Relaxed structures from a DFT study of interstitial Li at the P core of the 90° Shockley partial in InP (F-43m)

They can include metastable forms and reference structures, such as a clean host or a free molecule. Learned potentials proposed many of the starting structures, and made any amorphous part.

The defect in the dipole's cell (In288LiP288, charge -3), relaxed in r2SCAN:
577
Lattice="20.4103 -20.5032 0.021 22.9027 20.5032 -0.0398 0 0 16.707" pbc="T T T"
P 25.884 -10.642 0.004
In 28.288 -9.791 0.005
P 21.146 -7.269 0.013
P 28.32 -7.246 0.025
In 23.559 -6.397 0.02
In 30.726 -6.401 0.042
P 16.485 -3.855 0
P 8.858 -3.817 0.001
P 23.694 -3.845 0.034
In 18.934 -2.999 0.019
In 26.111 -2.964 0.047
P 19.346 -0.464 0.018
P 3.553 -0.439 0.044
In 8.191 0.41 0.025
In 21.756 0.43 0.033
In 28.886 0.401 0.022
P 22.072 2.979 0.018
P 29.328 2.959 0.028
P 14.997 3.104 -0.009
In 31.819 3.724 0.034
In 24.501 3.847 0.03
In 17.376 3.893 0.012
P 31.87 6.327 -0.013
P 17.444 6.433 0.007
P 24.602 6.411 0.007
In 19.836 7.275 0.001
In 27.025 7.255 0.011
P 12.647 9.807 -0.008
P 19.85 9.824 -0.012
P 27.057 9.822 -0.016
In 15.056 10.606 -0.002
In 22.243 10.692 -0.02
In 29.477 10.675 -0.016
P 15.037 13.14 0.01
P 30.796 -3.853 0.057
P 26.439 -0.423 0.06
In 33.22 -3.124 0.171
In 14.526 0.594 0.211
P 34.018 -0.656 0.68
In 12.042 0.601 1.47
P 36.043 -0.682 1.651
P 12.754 -3.728 1.925
In 12.676 -6.309 2.019
In 36.567 -3.185 2.019
In 40.941 0.451 2.032
P 11.417 3.044 2.018
In 35.53 3.719 2.021
In 6.756 3.905 2.026
P 35.512 6.321 2.032
In 9.068 7.297 2.036
P 25.822 13.258 2.047
In 20.988 14.075 2.05
P 20.878 16.628 2.023
In 23.256 17.504 2.023
P 22.919 20.054 2.033
P 17.633 -17.51 2.052
In 20.038 -16.646 2.07
P 19.922 -14.091 2.077
P 27.086 -14.053 2.067
In 15.029 -13.275 2.073
In 22.327 -13.234 2.085
P 15.043 -10.693 2.076
P 22.301 -10.678 2.089
P 29.451 -10.669 2.089
In 31.859 -9.872 2.102
In 10.216 -9.781 2.089
In 17.47 -9.832 2.087
In 24.702 -9.801 2.098
P 17.524 -7.265 2.1
P 24.746 -7.251 2.104
P 31.844 -7.342 2.123
P 10.236 -7.189 2.083
In 34.257 -6.606 2.147
In 19.954 -6.411 2.105
In 27.151 -6.376 2.113
P 20.101 -3.853 2.122
P 5.236 -3.816 2.081
P 27.28 -3.829 2.126
In 22.533 -2.974 2.126
In 7.655 -2.914 2.126
In 15.28 -2.939 2.064
P 15.887 -0.45 2.124
P 22.887 -0.43 2.142
P 30.038 -0.418 2.123
In 4.797 0.434 2.112
In 18.26 0.413 2.127
P 33.038 2.913 2.141
P 4.394 2.98 2.055
P 18.505 2.969 2.096
P 25.694 2.993 2.121
In 20.902 3.842 2.108
In 28.164 3.815 2.143
In 13.782 3.944 2.055
P 21.008 6.401 2.091
P 28.236 6.394 2.098
P 13.838 6.477 2.086
In 30.678 7.212 2.095
In 16.248 7.255 2.094
In 23.411 7.272 2.093
P 16.253 9.795 2.095
P 23.443 9.834 2.07
P 30.71 9.805 2.066
In 18.645 10.646 2.08
In 25.853 10.695 2.069
P 18.609 13.192 2.062
In 28.236 14.125 2.051
P 34.248 -4.098 2.24
In 29.698 -2.96 2.168
P 7.251 -0.374 2.244
In 25.329 0.442 2.166
In 32.497 0.403 2.417
P 12.308 -0.424 3.855
In 37.099 0.396 3.881
P 39.611 -0.44 3.998
P 13.864 -7.193 4.142
P 37.739 -3.924 4.143
In 11.646 -2.891 4.083
In 1.178 0.438 4.141
P 36.845 2.949 4.081
P 14.917 2.968 4.128
P 7.872 3.109 4.138
In 39.276 3.82 4.091
In 10.262 3.949 4.117
P 10.257 6.488 4.126
In 34.302 7.222 4.13
In 29.507 10.725 4.144
P 22.193 13.224 4.139
P 29.516 13.31 4.132
In 17.407 14.031 4.148
In 24.591 14.087 4.136
P 24.466 16.642 4.117
In 19.662 17.524 4.086
P 21.238 -17.516 4.158
In 23.635 -16.652 4.17
P 16.279 -14.116 4.154
P 23.518 -14.098 4.173
In 18.696 -13.254 4.164
In 25.911 -13.232 4.174
P 11.424 -10.687 4.17
P 18.686 -10.692 4.17
P 25.871 -10.682 4.183
In 13.836 -9.779 4.155
In 21.102 -9.83 4.178
In 28.268 -9.831 4.183
P 21.158 -7.273 4.185
P 28.272 -7.296 4.201
In 30.67 -6.473 4.211
In 16.315 -6.376 4.183
In 23.569 -6.391 4.193
In 9.036 -6.245 4.174
P 30.716 -3.965 4.249
P 16.426 -3.813 4.199
P 23.72 -3.841 4.203
P 9.072 -3.637 4.184
In 3.96 -2.992 4.164
In 18.895 -2.98 4.2
In 26.14 -2.956 4.224
P 3.575 -0.447 4.164
P 26.531 -0.422 4.227
In 14.703 0.395 4.201
In 21.729 0.431 4.235
P 29.366 2.944 4.234
P 22.076 2.981 4.196
In 17.312 3.816 4.175
In 24.501 3.857 4.202
P 31.883 6.332 4.197
P 17.413 6.372 4.179
P 24.612 6.423 4.18
In 19.81 7.234 4.179
In 12.655 7.297 4.176
In 27.036 7.281 4.176
P 12.646 9.831 4.181
P 19.84 9.788 4.163
P 27.082 9.854 4.154
In 15.063 10.603 4.196
In 22.233 10.667 4.161
P 15.045 13.13 4.22
In 33.1 -3.087 4.276
P 19.308 -0.444 4.267
In 31.854 3.729 4.269
In 29.034 0.356 4.351
In 8.367 0.593 4.376
P 32.564 -0.691 4.635
In 10.846 0.592 5.655
P 36.283 -0.508 6.055
In 40.835 0.421 6.105
P 17.605 -17.525 6.222
In 20.018 -16.666 6.242
In 15.063 -13.241 6.242
P 15.056 -10.669 6.239
P 5.219 -3.85 6.243
In 36.538 -3.053 6.214
P 4.386 2.987 6.247
P 11.428 3.041 6.18
In 35.606 3.804 6.216
In 13.82 3.86 6.232
P 13.834 6.415 6.248
P 35.555 6.38 6.214
In 9.071 7.296 6.228
P 23.441 9.822 6.25
P 30.703 9.837 6.238
In 18.646 10.634 6.249
In 25.852 10.677 6.245
P 18.615 13.181 6.225
P 25.815 13.238 6.225
In 20.985 14.09 6.218
In 28.228 14.099 6.217
P 20.863 16.648 6.18
In 23.243 17.522 6.196
P 22.877 20.072 6.166
P 19.91 -14.105 6.255
P 27.087 -14.057 6.276
In 22.317 -13.245 6.262
P 22.292 -10.687 6.269
P 29.458 -10.666 6.272
In 10.218 -9.776 6.255
In 17.482 -9.825 6.256
In 24.693 -9.807 6.268
In 31.862 -9.847 6.292
P 17.536 -7.265 6.256
P 24.734 -7.257 6.285
P 31.852 -7.317 6.301
P 10.235 -7.186 6.26
In 34.253 -6.522 6.317
In 19.964 -6.412 6.271
In 27.14 -6.386 6.291
In 12.675 -6.311 6.254
P 20.109 -3.859 6.273
P 27.265 -3.847 6.315
P 12.74 -3.726 6.266
In 22.54 -2.983 6.286
In 7.626 -2.925 6.252
In 15.245 -2.923 6.309
In 29.649 -2.887 6.306
P 7.008 -0.436 6.31
P 22.917 -0.443 6.293
In 4.645 0.43 6.288
In 18.087 0.423 6.339
In 25.341 0.439 6.291
P 33.206 2.882 6.338
P 18.478 2.965 6.273
P 25.689 2.995 6.288
In 20.889 3.829 6.279
In 28.145 3.839 6.295
In 6.758 3.898 6.255
P 21.003 6.391 6.269
P 28.228 6.414 6.267
In 16.237 7.227 6.268
In 23.408 7.26 6.267
In 30.66 7.256 6.255
P 16.258 9.768 6.276
P 34.225 -3.999 6.358
P 15.628 -0.384 6.431
P 30.206 -0.44 6.436
In 33.885 0.351 6.456
P 10.579 -0.439 8.028
In 37.426 0.41 8.09
P 21.22 -17.522 8.336
In 23.614 -16.654 8.35
P 16.285 -14.097 8.334
In 18.702 -13.245 8.345
In 25.898 -13.189 8.348
P 11.416 -10.683 8.346
In 13.842 -9.817 8.334
P 13.897 -7.243 8.318
In 16.338 -6.408 8.35
P 37.742 -3.955 8.28
In 3.98 -2.978 8.337
In 11.276 -2.909 8.256
P 39.807 -0.459 8.253
In 1.125 0.426 8.331
In 28.828 0.375 8.341
P 36.886 2.934 8.282
P 7.934 2.985 8.319
P 14.998 3.104 8.345
In 39.289 3.843 8.287
In 10.292 3.904 8.28
P 31.867 6.341 8.33
P 10.255 6.449 8.309
In 34.29 7.227 8.3
In 12.656 7.264 8.334
P 12.646 9.803 8.349
P 19.852 9.821 8.344
P 27.058 9.82 8.339
In 22.244 10.69 8.334
In 29.477 10.676 8.332
P 22.197 13.247 8.311
P 29.449 13.242 8.315
In 17.411 14.009 8.307
In 24.598 14.104 8.309
P 24.476 16.66 8.286
In 19.669 17.488 8.279
P 23.516 -14.095 8.352
P 18.682 -10.684 8.351
P 25.881 -10.644 8.358
In 21.098 -9.828 8.358
In 28.285 -9.794 8.357
P 21.142 -7.271 8.368
P 28.315 -7.25 8.375
In 8.958 -6.374 8.352
In 23.554 -6.4 8.374
In 30.719 -6.401 8.388
P 16.483 -3.854 8.352
P 30.779 -3.858 8.39
P 8.86 -3.817 8.357
P 23.684 -3.85 8.388
In 18.933 -3 8.368
In 26.098 -2.967 8.388
P 19.341 -0.464 8.364
P 3.552 -0.439 8.403
P 26.381 -0.427 8.429
In 8.193 0.409 8.383
In 21.751 0.429 8.366
P 29.323 2.949 8.38
P 22.073 2.978 8.37
In 31.805 3.739 8.351
In 24.502 3.845 8.377
In 17.377 3.891 8.365
P 17.445 6.432 8.362
P 24.603 6.409 8.36
In 19.837 7.272 8.356
In 27.028 7.252 8.362
In 15.055 10.602 8.359
P 15.036 13.134 8.372
In 33.195 -3.115 8.506
In 14.529 0.593 8.562
P 33.959 -0.637 8.924
In 12.045 0.6 9.824
P 35.994 -0.676 9.896
P 12.754 -3.729 10.279
P 17.626 -17.521 10.405
In 20.028 -16.654 10.427
P 19.917 -14.098 10.433
P 27.087 -14.051 10.421
In 15.024 -13.285 10.424
In 22.322 -13.237 10.44
P 15.039 -10.701 10.429
P 22.299 -10.682 10.444
P 29.451 -10.666 10.442
In 10.218 -9.781 10.443
In 17.465 -9.838 10.441
P 10.237 -7.189 10.439
In 12.676 -6.31 10.373
P 5.237 -3.817 10.437
In 36.518 -3.173 10.358
In 15.28 -2.94 10.418
In 40.878 0.428 10.379
P 4.396 2.98 10.411
P 11.418 3.043 10.373
In 35.51 3.706 10.35
In 6.757 3.906 10.38
In 13.783 3.943 10.409
P 35.504 6.312 10.376
P 21.01 6.398 10.445
P 13.84 6.476 10.442
In 30.669 7.223 10.428
In 9.068 7.3 10.391
In 23.412 7.271 10.445
P 23.444 9.833 10.425
P 30.708 9.812 10.419
In 18.644 10.651 10.432
In 25.854 10.695 10.422
P 18.604 13.198 10.41
P 25.823 13.258 10.402
In 20.982 14.082 10.401
In 28.237 14.124 10.406
P 20.866 16.634 10.372
In 23.244 17.508 10.374
P 22.878 20.054 10.376
In 31.858 -9.868 10.456
In 24.7 -9.804 10.452
P 17.519 -7.271 10.454
P 24.745 -7.253 10.459
P 31.844 -7.338 10.47
In 34.252 -6.584 10.497
In 19.948 -6.416 10.458
In 27.15 -6.381 10.463
P 20.089 -3.858 10.475
P 27.266 -3.833 10.473
In 22.519 -2.98 10.476
In 29.68 -2.968 10.487
In 7.656 -2.914 10.481
P 15.888 -0.452 10.478
P 22.832 -0.432 10.498
P 29.956 -0.418 10.498
In 4.797 0.434 10.469
In 18.262 0.411 10.478
In 25.25 0.459 10.497
P 33.005 2.913 10.461
P 18.506 2.967 10.45
P 25.691 2.996 10.477
In 20.902 3.84 10.461
In 28.171 3.807 10.485
P 28.234 6.39 10.458
In 16.25 7.254 10.45
P 16.254 9.794 10.454
P 34.201 -4.079 10.598
P 7.25 -0.375 10.6
In 32.382 0.397 10.634
P 12.31 -0.425 12.209
In 36.898 0.341 12.181
P 39.534 -0.435 12.342
In 11.646 -2.891 12.438
P 36.803 2.912 12.415
In 39.246 3.784 12.439
In 19.646 17.549 12.429
P 21.237 -17.519 12.511
In 23.633 -16.651 12.523
P 16.261 -14.144 12.505
P 23.52 -14.096 12.527
In 18.68 -13.271 12.517
In 25.914 -13.225 12.527
P 11.424 -10.694 12.525
P 18.677 -10.706 12.523
P 25.881 -10.672 12.537
In 13.836 -9.785 12.51
In 21.093 -9.839 12.532
In 28.279 -9.813 12.536
P 21.149 -7.282 12.539
P 13.862 -7.198 12.496
In 16.312 -6.38 12.538
In 23.56 -6.402 12.545
In 9.037 -6.246 12.529
P 37.724 -3.912 12.476
P 9.073 -3.638 12.539
In 3.955 -2.991 12.515
P 3.561 -0.447 12.513
In 1.156 0.432 12.483
P 14.918 2.967 12.482
P 7.874 3.111 12.492
In 17.313 3.813 12.529
In 10.264 3.951 12.471
P 17.415 6.37 12.533
P 24.611 6.426 12.536
P 10.258 6.491 12.48
In 19.81 7.235 12.531
In 34.318 7.216 12.482
In 12.656 7.3 12.529
In 27.034 7.285 12.53
P 12.647 9.835 12.533
P 19.84 9.79 12.514
P 27.081 9.856 12.51
In 15.061 10.613 12.549
In 22.232 10.67 12.512
In 29.506 10.725 12.5
P 22.19 13.227 12.488
P 29.517 13.31 12.487
In 17.403 14.045 12.494
In 24.587 14.09 12.488
P 24.461 16.645 12.465
P 28.298 -7.271 12.553
In 30.704 -6.444 12.56
P 23.698 -3.851 12.556
P 30.734 -3.912 12.586
P 16.422 -3.817 12.554
In 18.89 -2.983 12.557
In 26.116 -2.982 12.569
In 33.089 -3 12.647
P 33.572 -0.541 12.642
P 19.293 -0.446 12.627
P 26.405 -0.435 12.572
In 14.706 0.394 12.555
In 21.707 0.435 12.602
P 29.374 2.918 12.594
P 22.074 2.982 12.553
In 31.858 3.806 12.568
In 24.498 3.861 12.557
P 31.878 6.372 12.551
P 15.041 13.143 12.568
In 28.842 0.335 12.667
In 8.369 0.595 12.729
Li 31.717 0.863 13.647
In 10.847 0.593 14.008
In 40.803 0.406 14.426
P 36.48 -0.512 14.508
P 11.429 3.042 14.533
P 20.856 16.651 14.52
In 23.237 17.524 14.543
P 22.861 20.073 14.514
P 17.591 -17.535 14.571
In 20.006 -16.674 14.591
P 19.905 -14.112 14.606
P 27.09 -14.053 14.629
In 15.05 -13.266 14.594
In 22.313 -13.249 14.614
P 15.048 -10.688 14.592
P 22.291 -10.691 14.621
P 29.462 -10.657 14.625
In 10.219 -9.781 14.612
In 17.474 -9.836 14.609
In 24.692 -9.81 14.62
In 31.866 -9.837 14.643
P 17.531 -7.274 14.61
P 24.734 -7.26 14.636
P 10.235 -7.191 14.614
In 19.959 -6.417 14.625
In 27.14 -6.399 14.644
In 12.674 -6.313 14.608
P 20.105 -3.863 14.629
P 5.217 -3.849 14.593
P 12.739 -3.728 14.62
In 36.566 -3.064 14.581
In 22.535 -2.986 14.646
In 7.624 -2.924 14.604
In 4.641 0.43 14.633
P 4.388 2.988 14.598
P 18.477 2.964 14.629
P 25.688 2.999 14.644
In 20.887 3.831 14.635
In 28.147 3.84 14.649
In 35.598 3.754 14.555
In 6.759 3.901 14.607
In 13.82 3.861 14.585
P 35.538 6.339 14.573
P 13.834 6.416 14.6
P 21.001 6.393 14.622
P 28.225 6.412 14.621
In 16.237 7.228 14.62
In 9.072 7.302 14.58
In 23.406 7.263 14.622
In 30.655 7.257 14.632
P 16.258 9.77 14.624
P 23.439 9.825 14.602
P 30.702 9.835 14.595
In 18.646 10.638 14.598
In 25.85 10.681 14.598
P 18.611 13.185 14.57
P 25.813 13.242 14.576
In 20.982 14.094 14.567
In 28.227 14.1 14.57
P 31.86 -7.301 14.656
In 34.258 -6.496 14.664
P 34.229 -3.963 14.705
P 27.246 -3.857 14.667
In 29.64 -2.966 14.671
In 15.244 -2.925 14.665
P 30.083 -0.494 14.72
P 7.005 -0.435 14.659
P 22.9 -0.444 14.657
In 18.083 0.422 14.703
In 25.312 0.451 14.678
P 33.161 2.824 14.694
P 15.625 -0.385 14.788
In 34.114 0.303 14.975
P 10.578 -0.439 16.379
P 37.765 -3.969 16.64
In 11.274 -2.909 16.609
P 39.879 -0.461 16.635
In 37.515 0.417 16.579
In 39.288 3.845 16.636
In 10.292 3.905 16.632
P 24.474 16.661 16.633
In 19.689 17.481 16.635
P 21.219 -17.522 16.683
In 23.613 -16.655 16.7
P 16.284 -14.097 16.689
P 23.516 -14.095 16.703
In 18.702 -13.245 16.697
In 25.899 -13.188 16.701
P 11.417 -10.691 16.701
P 18.682 -10.683 16.703
In 13.841 -9.821 16.687
In 21.099 -9.826 16.71
P 13.897 -7.247 16.671
In 8.957 -6.374 16.705
In 16.338 -6.41 16.703
In 3.978 -2.977 16.687
In 1.125 0.426 16.671
P 36.881 2.927 16.652
P 7.934 2.986 16.671
P 10.255 6.451 16.66
In 34.291 7.217 16.661
In 12.656 7.267 16.685
P 22.195 13.248 16.66
P 29.448 13.242 16.669
In 17.419 13.996 16.665
In 24.596 14.106 16.661
